Calculated properties

AuCs2Br (#225); r²SCAN; B_0: 14 GPa
ZnPd5 (#65); r²SCAN; lowest optical-branch frequency at the BZ center (negative for an imaginary mode): 114.9 cm⁻¹